When a loss peak (mostly the C-H stretch of CH bonded to three C) in the infrared difference spectrum (after less before, reacting groups only, field normal to the surface, 20 cm-1 line width) of the step C-H* + Hf(NMe2)4 → C-Hf(NMe2)3* + HNMe2 on diamond C(111):H surface (one H per top-layer C) (supercell cross-section 0.9 nm²) is calculated with r2SCAN+rVV10 (remark: the product may have lower forms), the harmonic wavenumber is 2929 cm-1. When cleavage of CH$_2$NH* into CHNH* + H* on a D0₂₃ ZrAl$_3$(110) slab terminated by Al is calculated with r2SCAN+rVV10//rev-vdW-DF2 (remark: not checked against measurements), the reaction energy (each species adsorbed separately) is 0.06 eV. When a surface Ti atom (bonded to 4 O, and to N of the adsorbate; 0.9 Å below the adsorbate-free surface's top heavy atom) beside the adsorbed product of the step Hf(NMe2)3* → Hf(NMe2)2* + NMe2* (earlier: Hf(NMe2)4 dissociates at its bond to NMe2) on bare anatase TiO2(101) (coverage 0.86 per nm²) is calculated with r2SCAN on r2SCAN+rVV10 geometries (remark: the product may have lower forms), the Bader charge of Ti (ground state) is 2.21 e. When a surface O atom (bonded to H and Ge, and to Hf of the adsorbate; 0.1 Å above the adsorbate-free surface's top heavy atom) beside reacted HfCl4 (split into Cl3HHfO (with OH from the slab, on O) and Cl (on Ge)) on (OH + H)/Ge(100)-(2×1) (one pair per dimer, all OH on one side of the row) (coverage 0.78 × 10¹⁴ cm⁻²) is calculated with r2SCAN ΔSCF on r2SCAN+rVV10 geometries (remark: its lab check passed, but had no case like this; other products may be lower), the core-level O 1s binding energy (from the vacuum level of the adsorbate-free surface, calibrated to one measured line) is 537.05 eV. We ran PBEsol on r2SCAN+rVV10 geometries on a substrate-free Hf$_{0.5}$Zr$_{0.5}$O$_2$ film 6 cation layers thick, cut parallel to the ($\bar{1}$11) plane of the monoclinic P21/c crystal (Hf/Zr alternating plane by plane, clean surfaces, 1 substitutional Be at Hf sites with 1 O vacancy in a 44 Å² lateral cell, dopants in the surface cation layer) (remark: the same calculation in r2SCAN+rVV10 missed its lab check) and found that its segregation energy from the film's middle (negative if favorable) is -1.916 eV per Be. When a PbTiO$_3$(001) thin-film capacitor (polar tetragonal P4mm phase) with Co-terminated CoAl(001) electrodes at zero bias (short circuit) (16 cation planes thick, ending in TiO2 below and PbO above, CsCl-type CoAl strained to fit the film, abrupt single-domain model, at the bottom electrode) is calculated with PBEsol on r2SCAN+rVV10 geometries (remark: the same calculation in r2SCAN+rVV10 missed its lab check; carriers spilled into the film in r2SCAN+rVV10, so barriers and fields reflect a pinned band edge, not the interface; sensitive to spin; includes any change in the interface's bonding), the change in the electron barrier on polarization switching (pointing away from the electrode minus toward it) is 1.03 eV. We ran HSE06+D3(BJ) on the oxygen vacancy (V_O) close to the interface of SnO(001) with amorphous Al$_2$O$_3$ (0.8 Å deep in amorphous Al$_2$O$_3$ from interface 2, site coordinated to 2 Al, E$_F$ = 0 measured from the SnO VBM, molecular O$_2$ reference) (remark: one site in one model; includes a wider rearrangement of the stack; not converged with the cell's size; a lower structure may be missing; not checked against measurements) and found that its formation energy (charge +2) is 5.91 eV. When a free-standing (111) film of 6 cation layers cut from polar orthorhombic (Pca21) ZrO2 (polar axis c, with 1 × (OH⁻ added on the positive face and H⁺ added on the negative face), doped with 2 N for O and 1 O vacancy per 46 Å² cell, dopants in the middle layers) is calculated with r2SCAN+rVV10 (remark: not checked against measurements; the doped film is only metastable; sensitive to the arrangement of H; its sign can depend on which middle layer the dopants took), the change on doping in the vacuum-level step (polarization's positive face minus polarization's negative face) is 0.18 eV. We ran r2SCAN+rVV10 on hydroxylated α-Al2O3(1-102), with 4.1 terminal OH and 4.1 bridging OH per nm², after replacing 5.8 OH per nm² by F (1.22 nm^2 surface supercell) (remark: a rebuilt layer, which a real surface needn't reach; from a provisional projection; the starting surface has a lower form) and found that its mean ICOHP of the intact back bonds to O before the modification (surface Al bonded to 1 F of the added atoms) is -4.54 eV and its mean ICOHP of the intact back bonds to O after the modification (surface Al bonded to 1 F of the added atoms) is -4.99 eV. When the surface reaction HCOOH_ads → HCOO_ads + H_ads on Mo(110) with 10.7 × 10¹⁴ cm⁻² of preadsorbed CO (cell cross-section 1.12 nm^2) is calculated with harmonic transition-state theory on RPBE//rev-vdW-DF2 (remark: the reactant is unbound in this method, so this means little), the log10 of the forward rate constant in s⁻¹ (200 °C) is 4.7, the log10 of the forward rate constant in s⁻¹ (300 °C) is 6.2 and the log10 of the forward rate constant in s⁻¹ (400 °C) is 7.3. We ran r2SCAN with HSE06 band edges on an O atom occupying an As lattice site in ordered AlSb$_{0.125}$As$_{0.875}$ (space group F$\bar{4}$3m, No. 216) (ordered alloy, 24g site, CN = 4 (Al), mean bond 2.47 Å) (remark: this method missed its lab check) and found that its highest stable charge is 1 e and its lowest stable charge is -1 e. When cubic BN (F-43m) with Ge on 6.25% of the B sites (5.3×10²¹ cm⁻³) (periodic array of neutral dopants, at the undoped r2SCAN lattice, no spin-orbit coupling) is calculated with DFT-r2SCAN (remark: not checked against measurements), the shift of the valence band edge on doping (aligned at the host's cores) is -0.145 eV, the spectral weight kept by the valence band edge is 96 %, the share of the valence band edge on Ge is 1.9 %, the shift of the conduction band edge on doping (aligned at the host's cores) is -0.426 eV, the spectral weight kept by the conduction band edge is 97 % and the share of the conduction band edge on Ge is 16 %. When C$_2$H$_5$(ads) → CH$_3$(ads) + CH$_2$(ads) on HfSi(210) (Si termination, cell axes b < c < a) is calculated with rev-vdW-DF2, the C-C distance in the transition state (breaking bond) is 2.22 Å, the magnitude of the transition state's imaginary frequency (rigid slab) is 495 cm-1, the net Bader charge on the adsorbate in the transition state is -1.14 e and the zero-point correction to the forward barrier is -0.16 eV. When an O atom (bonded to 3 Ga; 2.68 Å from the defect) at an O vacancy (charge 0; the missing O was bonded to 2 Ga and 1 Zn; nearest metals Ga at 1.5 Å, Ga at 1.6 Å, Zn at 2.7 Å, Ga at 3.0 Å and Ga at 3.5 Å) in non-crystalline In–Ga–Zn oxide with [In]:[Ga]:[Zn] = 1:4:1 is calculated with LAK on r2SCAN geometries (remark: such values missed their lab check; a learned potential made the glass), the quadrupole coupling C_Q of ¹⁷O is 5.07 MHz. When the Si–N bond-breaking reaction of Si(NH$_2$)$_2$(OH)-N(SiH$_3$)$_2$ (a cluster representing silicon nitride) with HF and H$_3$PO$_4$ in water (1 M pre-complexed etchant, +3 explicit H2O, associative route) is calculated with LC-ωPBE-D3(BJ)/SMD//B3LYP-D4 (remark: this method missed its lab check), the Gibbs energy of the fourth transition state relative to the separated reactants (Si-O breaks, 25 °C) is -55.5 kJ/mol, the Gibbs energy of the fourth intermediate relative to the separated reactants (adduct, 25 °C) is -75.9 kJ/mol, the Gibbs energy of the fifth transition state relative to the separated reactants (Si-O forms, 25 °C) is -53.2 kJ/mol, the Gibbs energy of the fifth intermediate relative to the separated reactants (adduct, 25 °C) is -81.0 kJ/mol, the Gibbs energy of the sixth transition state relative to the separated reactants (2 H transfers, 25 °C) is -58.4 kJ/mol and the Gibbs energy of the sixth intermediate relative to the separated reactants (adduct, 25 °C) is -81.2 kJ/mol. We ran rev-vdW-DF2 on substitutional Pd on one Si site 1.9 Å below the Si-terminated NbSi$_2$(10$\bar{1}$2) surface and found that its height of Pd above the clean surface's top atoms is -1.90 Å, its displacement of Pd from the lattice site is 0.09 Å, its distance from Pd to the nearest Si is 2.50 Å, its distance from Pd to the nearest Nb is 2.70 Å, its Bader charge of Pd is -0.85 e and its largest displacement of a host atom is 0.16 Å. We ran DFT-HSE06 on O vacancy in amorphous In–W–O with a cation ratio In:W of 5:1 (averaged over 3 sites having 2 In about the O site, Fermi energy at the conduction band edge, with respect to ½O$_2$) (remark: a learned potential made the glass; not checked against measurements; single trapped electrons weren't searched, and may be lower in hybrids; at some sites another trap is over 1 eV lower) and found that its formation energy (charge 0) is 3.40 eV. When the reaction Rh(acac)(cod)* → Rh(cod)* + acac* on Rh(211) precovered with 7.9 NH per nm² (1.78 nm² cell, acac: acetylacetonate, cod: 1,5-cyclooctadiene) is calculated with optB88-vdW//rev-vdW-DF2 (remark: the same calculation in rev-vdW-DF2 missed its lab check on clean surfaces' barriers; the clean surface was searched harder than the layer; it binds differently on the clean surface), the energy of the transition state less that on the clean surface, both relative to the gas is 2.58 eV. When an ordered monolayer of the carboxylic acid C12H24O3 (R-COOH → RCOO* + ½ H2, R = 11-hydroxyundecyl) on clean Co(0001) (4.76 molecules/nm², 1 per cell) is calculated with BEEF-vdW on rev-vdW-DF2 geometries (remark: this kind of calculation missed its lab check; such changes were mostly too negative), the change in work function on coating is -1.98 eV. When a Ga atom (bonded to 5 O at 1.84 to 2.12 Å) in amorphous Ga-Zn mixed oxide with a molar Ga-to-Zn ratio of 5:1 (undefected host, quenched structure no. 5) is calculated with HSE06 on r2SCAN geometries (remark: such values missed their lab check; a learned potential made the glass), the quadrupole coupling C_Q of ⁷¹Ga is -24.5 MHz. We ran r2SCAN+rVV10 on the removal of one surface atom as TaF5(g) on F-covered cubic TaN(100) at a coverage of 10.4 F atoms/nm², starting from the clean surface (0.77 nm^2 surface supercell) (remark: not checked against measurements; an upper bound; r2SCAN+rVV10's magnetism here may be an artefact; the starting surface has a lower form) and found that its removal energy (at the easiest site found, with any ligands taken from the surface) is 3.76 eV. When Si$_3$H$_8$* → SiH$_3$SiH$_2$SiH$_2$* + H* on a RuSi(110) slab (CsCl type, Ru/Si-terminated) with a preadsorbed Cl coverage of 7.2 nm⁻² (cell cross-section 0.97 nm^2) is calculated with harmonic transition-state theory on optB88-vdW//rev-vdW-DF2 (remark: the same calculation in rev-vdW-DF2 missed its lab check on clean surfaces' barriers; the barrier may be too high, as the path starts above the reactants' lowest state; the saddle has no imaginary mode on a rigid slab; the surface itself rearranges; the layer rearranges into a higher form than its reference, and a lower one may exist; any barrier to entering the layer is left out; the saddle is mainly another motion than the bond's breaking), the log10 of the reaction probability per collision from the gas (300 °C, if the layer doesn't block it) is 0.0. We ran r2SCAN + T-matrix and Boltzmann transport on an Al interstitial defect in cubic GaSb (1E20 defects/cc, defect charge +1, free-carrier scattering off) (remark: this method missed its lab check on dopants that give free carriers; the defect's scattering is probably a little low) and found that its mean phonon-defect scattering rate from the force-constant change alone (0.5 THz) is 0.059 ns⁻¹, its mean phonon-defect scattering rate from the force-constant change alone (1 THz) is 1.7 ns⁻¹, its mean phonon-defect scattering rate from the force-constant change alone (1.5 THz) is 49 ns⁻¹, its mean phonon-defect scattering rate from the force-constant change alone (2 THz) is 53 ns⁻¹ and its mean phonon-defect scattering rate from the force-constant change alone (3 THz) is 47 ns⁻¹. When surface decomposition of Pt(CH$_2$CHCH)* to Pt* + CH$_2$CHCH* over Pt(111) is calculated with r2SCAN+rVV10//rev-vdW-DF2 (remark: this method puts whole depositions too far uphill), the reaction energy (each species adsorbed separately) is 0.20 eV. When S diffusion along the coincidence interface of Cu(111) with Ta-terminated trigonal Ta2N(0001) (near-coincidence 13:9 cell, rotated through 13.9°, Ta$_2$N layer under -1.2% and -1.2% in-plane strain) is calculated with DFT-PBEsol (remark: the same calculation in r2SCAN missed its lab check; an idealized interface), the activation energy including any defect formation (along [-101]) is 1.62 eV, the activation energy including any defect formation (along [1-21]) is 1.62 eV, the activation energy in the easiest direction minus the bulk's is 0.00 eV and the activation energy in the easiest direction minus the bulk's, plus the segregation energy is -0.95 eV. When the reaction CO2* → CO* + O* on Ru(10-15) precovered with 8.9 CO per nm² (1.35 nm² cell) is calculated with RPBE//rev-vdW-DF2 (remark: the layer rearranges into a higher form than its reference, and a lower one may exist; the search may have missed a lower arrangement of the layer; the reactant is unbound in this method, so this means little), the activation barrier from the adsorbed reactant is 0.70 eV. When a free-standing 4-cation-layer film of hexagonal P-3m1 La$_2$O$_3$ with (0001) faces (indexed with a = 3.9 Å, b = 3.9 Å, c = 6.1 Å, (2×2) slab, each surface with 1 adsorbed H$_2$O per 53 Å²) is calculated with HSE06 on r2SCAN+rVV10 geometries (remark: not checked against measurements; it may have no barrier to the lower form; sensitive to the arrangement of H; only metastable; the k-mesh can miss a band edge), the electron affinity (from the bulk band edge, mean of both faces) is 0.29 eV. When interstitial Ca diffusion in CuAu-type In$_{0.5}$Ga$_{0.5}$As (an ordered alloy, path: the lowest for long-range travel within one plane, charge +2) is calculated with DFT-r2SCAN (remark: not checked against measurements), the migration barrier is 1.24 eV. We ran ωB97X-D3(BJ) on the transition state of the gas-phase reaction MoCp2 + B(OH)(OSiH3)2 → MoH(OB(OSiH3)2)Cp2 (singlet path; second reactant: a molecular model of boron's hydroxyl; surface modeled: silica) and found that its magnitude of the imaginary frequency is 1346 cm-1 and its total Hirshfeld charge on the first reactant's atoms is 0.22 e. We ran RPBE on r2SCAN geometries on Ni in solid solution in Ta (space group P4$_2$/mnm, No. 136) (remark: the same calculation in r2SCAN missed its lab check; this route is in doubt) and found that its equilibrium activation energy of diffusion as an interstitial, from its most stable site is 2.73 eV. When the reaction Si-O + H2 → Si-H + H-O of one molecule with one Si-O bond in Hf$_2$Si$_2$O$_5$N$_2$ (amorphous) (at one 1.63 Å bond picked for a low product, with the attacked Si bonded to 1 O and 3 N, and the leaving O to 1 Si and 2 Hf at angles of 123° and 126° to the bond) is calculated with rev-vdW-DF2 on r2SCAN+rVV10 geometries (remark: barely checked against measurements; a learned potential made the glass; probably about 0.2 eV too low, to judge by coupled cluster on molecules; the search is unsure in glasses with a metal; the highest of 2 saddles; a higher saddle may lie on the way), the transition-state energy (relative to the free gas and the empty glass) is 3.40 eV and the activation barrier (from the molecule's lowest state beside the bond) is 3.56 eV. We ran r2SCAN+rVV10 on a regular Al-O bond near the interface of Al2O3 on As-terminated In0.5Ga0.5As(001) (1.0 Å into the amorphous Al2O3 from interface 1, the upper As-terminated (001) face of In0.5Ga0.5As against Al2O3, total charge 0, reaction: Al-O + HCl → Al-Cl + H-O) (remark: one path at one site in one model; the bonds that change differ from those named; an end point may not be fully relaxed; the path dips below its start; not checked against measurements) and found that its energy of the initial state relative to the neutral site alone and HCl in the gas is 0.44 eV.